{"formula": "TaSi5C5Sn", "sg": "P3m1", "xc": "DFT-PBEsol", "volume per atom [Å3/atom]": 12.6}
{"formula": "Ag6ZnSn", "sg": "Pmm2", "case": "at 5 GPa", "xc": "DFT-r2SCAN", "volume per atom [Å3/atom]": 16.9}